With RPBE//rev-vdW-DF2, we obtain for H2* → 2 H* on C6H6-precovered Mo(110) (2.3 C6H6/nm²) (simulation cell of 1.75 nm² in the surface plane) (remark: the clean surface's cell may differ in width) an ETS(covered) − ETS(clean), both relative to the gas phase of 0.03 eV.
Calculations on the aqueous conversion of [CaCl(OH)(H2O)5] (distorted pentagonal bipyramidal, singlet) to [CaCl(OH)(H2O)3] (trigonal bipyramidal, singlet) (balanced by liquid water) with LC-ωPBE-D3(BJ)/SMD//B3LYP-D4 with no outer waters (remark: not checked against measurements) yield a ΔG° at 25 °C of 4.8 kJ/mol.
With HSE06 on r²SCAN geometries, we obtain for a Ga atom (bonded to 4 O; 3.93 Å from the defect) at an O vacancy (charge 0; the missing O was bonded to 2 Ga; nearest metals Ga at 1.3 Å, Ga at 1.6 Å, Ga at 3.0 Å, Ga at 3.5 Å and Ga at 3.7 Å) in amorphous Ga2O3 (remark: such values missed their lab check; a learned potential made the glass; includes a lasting rearrangement of the glass) a nuclear quadrupole coupling constant C_Q of ⁷¹Ga of -20.2 MHz.
Calculations on OH on an outer site of N in free-standing monolayer MoSi2N4 with r²SCAN+rVV10 (remark: not checked against measurements) yield a formation energy when neutral (from O2 gas, H2 gas and N2 gas) of 0.02 eV.
With DFT (PBEsol), we obtain for an ordered alloy with Fe on 1 of 8 Ga sites in GaN [P63mc] (wurtzite structure, neutral Ga7FeN8 cell of symmetry P3m1, in tension along [0001], other stresses relaxed) a σ_true at 1% tensile strain of 3.16 GPa, a σ_true at 2.5% tensile strain of 7.92 GPa, a σ_true at 5% tensile strain of 15.7 GPa, a σ_true at 7.5% tensile strain of 22.6 GPa, a σ_true at 10% tensile strain of 28.4 GPa and a σ_true at 12.5% tensile strain of 32.4 GPa.
Calculations on thermal Rh ALD (Rh(C2H4)2(acac) + N2H4) on Rh(111) (doses: 10 Pa for 2 s then 100 Pa for 10 s, with 5 s purges, acac: acetylacetonate) with a mean-field microkinetic model on optB88-vdW//rev-vdW-DF2 (worse than guessing on published processes) (remark: this model missed its lab check; the model has no sink for the precursor's carbon, so any that stays limits growth; no growth of Rh, with solid C favoured; that may be false, as this functional puts deposition too far uphill; not yet steady) yield a net growth per cycle of rhodium at a deposition temperature of 100 °C of 0.0059 atoms/nm².
With r²SCAN+rVV10, we obtain for t-ZrO2:Gd (P42/nmc) with 6.25% Gd on the cation sublattice and 1.56% charge-compensating V_O on the O sublattice (Zr30Gd2O63 SQS supercell, one configuration, matched to the polar phase's (001) plane at -3% biaxial strain, own lowest-energy orientation) a mean qB(Gd) of 2.21 e, a mean qB(Zr) of 2.69 e and a mean qB(O) of -1.35 e.
With harmonic transition-state theory on optB88-vdW//rev-vdW-DF2, we obtain for the reaction CH3N(C)CH3* → CH3N(C)CH2* + H* on W(110) (remark: the same calculation in rev-vdW-DF2 missed its lab check on barriers) a log10(kf/s⁻¹) at 200 °C of 5.8, a log10(kf/s⁻¹) at 300 °C of 7.0, a log10(kf/s⁻¹) at 400 °C of 7.9 and a 300 °C reverse rate constant per site at unit coverages, log10(k/s⁻¹) of 3.7.
With a collision-limit estimate on r²SCAN-D4//PBE0-D3(BJ), we obtain for the gas-phase reaction WCl4(OiPr)2 → WCl3(OiPr)2 + Cl (remark: not checked against measurements; the functionals disagree widely) an upper-bound log10 k(p→∞) at 200 °C, with k in s⁻¹ of -13.6, an upper-bound log10 k(p→∞) at 300 °C, with k in s⁻¹ of -8.1 and an upper-bound log10 k(p→∞) at 400 °C, with k in s⁻¹ of -4.2.
Calculations on RuO4 adsorbed on a full inhibitor layer of HCOOH (bound by HCOOH → CHO2* + ½ H2; 6.7 per nm²), less one molecule per cell, on bare Cu(111) surface (lateral cell area: 1.48 nm²) with transition-state theory on r²SCAN+rVV10 (remark: not checked against measurements; with estimated vibrations) yield an Arrhenius activation energy for molecular desorption (250 °C) of 2.50 eV, a log10(ν_des / s⁻¹) for desorption of the intact molecule at 250 °C of 17.0, a log10 of the rate constant for non-dissociative desorption in s⁻¹ at 150 °C of -12.8, a log10 of the rate constant for non-dissociative desorption in s⁻¹ at 250 °C of -7.0 and a log10 of the rate constant for non-dissociative desorption in s⁻¹ at 350 °C of -3.2.
With r²SCAN-D4//ωB97X-D3(BJ), we obtain for the EI fragmentation Ir(PF3)4 + e⁻ → [PF3]⁺ + Ir(PF3)3 + 2e⁻ (gas phase) (remark: not checked against measurements) a thermodynamic energy threshold E_thr at 0 K of 12.92 eV.
With transition-state theory on optB88-vdW//r²SCAN+rVV10, we obtain for MoOCl4 adsorbed on clean (100) surface of TiN (cell footprint 1.16 nm², gas pressure set to 10 Pa) (remark: not checked against measurements; the adsorbed molecule has a nearly broken bond) a lg θeq for molecular adsorption at 250 °C, with no reactions considered of 0.0.
Calculations on the intermediate in the aqueous cleavage of the B-O bond of [B(OH)F2-OSiH3]⁻ (a cluster model of borosilicate glass) by water (helped by H3PO4) (3 further explicit waters, etchant at 1 mol/L, dissociative path; at this point: with the bond broken and nothing in its place) with B3LYP-D4/C-PCM yield a B–O distance to the leaving group of 2.629 angstrom.
With r²SCAN+rVV10, we obtain for a free-standing (011) film of 8 cation layers cut from polar orthorhombic (Pca21) ZrO2 (polar axis c, with 3 × (O added as a peroxide) on each face per 38 Å² cell) (remark: not checked against measurements) an effective coordination number (ECoN) of cation layer 1 from the positive polar face of 7.4, an effective coordination number (ECoN) of cation layer 2 from the positive polar face of 6.8, an effective coordination number (ECoN) of cation layer 3 from the positive polar face of 6.2, an effective coordination number (ECoN) of cation layer 4 from the positive polar face of 6.4, an effective coordination number (ECoN) of cation layer 5 from the positive polar face of 6.3 and an effective coordination number (ECoN) of cation layer 6 from the positive polar face of 6.3.
With TASK on r²SCAN geometries, we obtain for InAs (F-43m) with S on 6.25% of the As sites (1.1×10²¹ cm⁻³) (periodic array of neutral dopants, at the undoped r2SCAN+rVV10 lattice, no spin-orbit coupling) (remark: not checked against measurements) a dopant scattering strength for electrons 1.19 eV from the band edge at scattering vector 1.03 Å⁻¹, as rms matrix element times cell volume of 46 eV Å³.
With r²SCAN+rVV10, we obtain for the reaction O-H* + SiH2Cl2 → O-SiH2Cl* + HCl (first ligand exchange) on 2×1-reconstructed silicon (100) surface with each dimer capped by one OH and one H, every OH at the same end along the row (periodic cell with a 1.18 nm² cross section) (remark: not checked against measurements) a reactant Ead (negative for exothermic adsorption) of -0.48 eV, a reaction energy from separated reactants to separated products of -0.38 eV, a relative energy of the adsorbed product state before desorption (separated reactants = 0) of -0.64 eV and a desorption energy E_des of the gaseous product of 0.26 eV.
Calculations on a Zn atom (neighbours O at 1.96, 1.97, 2.02 and 2.11 Å; nearest metal Zn at 2.99 Å; 4.05 Å from the defect) at an O vacancy (charge +1; the missing O was bonded to 1 In, 1 Ga and 1 Zn; nearest metals In at 1.8 Å, Zn at 2.0 Å, Ga at 2.8 Å, In at 3.6 Å and Zn at 4.0 Å) in amorphous InGaZnO4 of low density (4.75 g/cm³) with LAK on r²SCAN geometries (remark: a learned potential made the glass; this form is never the stable one in HSE06) yield an atomic s spin population ρs in the PAW sphere of -0.002 electrons, a p spin population ρp inside the atom's PAW sphere of -0.001 electrons and a spin-up minus spin-down d occupation in the atom's PAW sphere of 0.001 electrons.
Calculations on silicon-site germanium next to silicon-site germanium in α-quartz SiO2 [P3221] (charge -1, spin 1/2, about C1 symmetry, nucleus: Ge with 4 O at 1.72 to 1.75 Å, part of the defect, 2.87 Å from the atom with the most spin) with r²SCAN on HSE06 geometries (remark: this charge is never the stable one) yield a CQ(⁷³Ge) of 37.9 MHz and a N↑ − N↓ in the atom's Voronoi cell of 0.022 electrons.
Calculations on zinc blende Al0.75Sc0.25N with Gd on 16.7% of the cation sites (stress-free, one quasi-random Al28Sc12Gd8N48 cell) with r²SCAN+rVV10 (remark: not checked against measurements) yield an energy difference from the wurtzite phase, E − E_wurtzite of 115.8 meV per formula unit.
With RPBE, we obtain for Pt on Ir's site in fcc Ir [Fm-3m] (remark: the same calculation in PBEsol missed its lab check) a one third of the trace of the isotropic elastic dipole tensor, Tr(P)/3 (positive if the defect expands the lattice) of 2.4 eV.
Calculations on the gas-phase dissociative ionization e⁻ + GeMe3(OtBu) → GeMe3 + OtBu⁺ (rearranged) + 2 e⁻ with PBE0-D3(BJ)//ωB97X-D3(BJ) (remark: not checked against measurements) yield a thermodynamic energy threshold E_thr at 0 K of 9.73 eV.
Calculations on 9R Li [R-3m] with DFT (PBEsol) (remark: not checked against measurements) yield a ballistic conductance per unit area across the (0001) plane of 0.803 ×10¹⁵ S/m², a ballistic conductance per unit area across the (10-10) plane of 0.776 ×10¹⁵ S/m², a ballistic conductance per unit area across the (11-20) plane of 0.801 ×10¹⁵ S/m², a ballistic conductance per unit area across the (10-11) plane of 0.776 ×10¹⁵ S/m² and a ballistic conductance per area, mean over all planes of 0.781 ×10¹⁵ S/m².
Calculations on a ligand-transfer intermediate in the gas-phase reaction ScBr3 + Al(CH3)2Cl → ScBr2Cl + Al(CH3)2Br (singlet spin state, old bonds retained alongside the new) with PBE0-D3(BJ)//ωB97X-D3(BJ) (remark: not checked against measurements) yield an enthalpy relative to the separated reactants at 298 K of -166.4 kJ/mol.
With ωB97M-V/SMD//B3LYP-D4, we obtain for the cleavage of the Si-N bond in Si(NH2)2F-NH2 (a Si3N4 model cluster) by aqueous F⁻ (3 extra explicit H2O, [etchant] = 1 M, associative alternative to the lowest pathway found) (remark: this method missed its lab check; ωB97M-V's Si-N barriers are far below those from measured etch rates) an overall free-energy barrier ΔG‡ (25 °C, largest climb from the reactants or any earlier minimum) of 81.3 kJ/mol.
Calculations on the reaction [C5H7O2]* + Hf(MeCp)2Me(OMe) → Me* + [C5H7O2]Hf(MeCp)2(OMe)* (Hf(MeCp)2Me(OMe) = methoxo(methyl)bis(methylcyclopentadienyl)hafnium) at a full inhibitor layer of acetylacetone (enol) (bound by Hacac + OH* → C5H7O2* + H2O; 3.3 per nm²), less one molecule per cell, on OH-terminated amorphous HfO2 (6.7 OH nm⁻²) (cell footprint 1.19 nm², gas pressure set to 10 Pa) with transition-state theory on HSE06-D3(BJ)//r²SCAN+rVV10 (remark: not checked against measurements; a product has no bond to the surface, and might desorb; one patch of a glass that a learned potential made; the product can fall back, so it assumes a further step that takes 1 s; with estimated vibrations) yield a log10 of the net rate per site in s⁻¹ at 150 °C, ignoring competing reactions of -22.9, a log10 of the net rate per site in s⁻¹ at 250 °C, ignoring competing reactions of -20.1 and a log10 of the net rate per site in s⁻¹ at 350 °C, ignoring competing reactions of -19.5.
Calculations on NH2NH adsorbed on Ru(0001) already carrying 9.8 NH adsorbates per square nanometre (simulation cell of 1.02 nm² in the surface plane) with optB88-vdW//rev-vdW-DF2 (remark: the same calculation in rev-vdW-DF2 missed its lab check on clean surfaces; the layer rearranges into a higher form than its reference, and a lower one may exist) yield a formation energy ΔEf with respect to gaseous NH3 and H2 of 1.76 eV and a change in adsorption energy relative to the clean surface (positive = weaker binding) of 1.68 eV.
Calculations on off-center Cl on Mo's site in Al5Mo [R-3c] with DFT (r2SCAN) (remark: not checked against measurements) yield a formation energy above that of the most favorable Cl site, at the Al-rich extreme where the formation energy of a native defect falls to zero of 0.00 eV, a formation energy above that of the most favorable Cl site, at the Mo-rich extreme where the formation energy of a native defect falls to zero of 2.22 eV and a relative formation energy of Cl (most stable site = 0) at chemical potentials midway between the two limits of 0.58 eV.
With rev-vdW-DF2, we obtain for an ordered monolayer of the silanetriol C6H8O3Si (O-H* + R-Si(OH)3 → O-Si(OH)2R* + H2O, R = phenyl) on β-Si3N4(0001) surface with 6.0 OH/nm² and 6.0 NH/nm² (remark: not checked against measurements; the silanes aren't cross-linked; a small difference, which magnifies errors) a grafting energy per additional molecule between grafting densities of 2.00 and 4.00 nm⁻² (negative = favourable) of -0.6 eV.
With r²SCAN+rVV10, we obtain for an individual Mg adatom on monolayer graphene (remark: this method missed its lab check on metal adatoms) an E_ads (vs. isolated atom, negative = bound) of -0.140 eV.
With RPBE on rescaled r²SCAN geometries, we obtain for a substrate-free layer, 3.08 nm thick, parallel to the (100) plane of Ag [Fm-3m] (15 monolayers) (remark: this method missed its lab check on elements' work functions) a WF of 4.02 eV.
Calculations on the gas-phase dissociation InCl(NEtMe) → In(NEtMe) + Cl with B2GP-PLYP-D3(BJ)//ωB97X-D3(BJ) (remark: not checked against measurements) yield a ΔE_diss(0 K) of 2.35 eV.
With LAK, we obtain for Zr3Te [I-4] (crystal structure from r2SCAN) a ballistic conductance per unit area across the (001) plane of 0.135 ×10¹⁵ S/m², a ballistic conductance per unit area across the (100) plane of 0.179 ×10¹⁵ S/m², a ballistic conductance per unit area across the (110) plane of 0.182 ×10¹⁵ S/m², a ballistic conductance per unit area across the (101) plane of 0.149 ×10¹⁵ S/m² and a ballistic conductance per unit area across the (111) plane of 0.158 ×10¹⁵ S/m².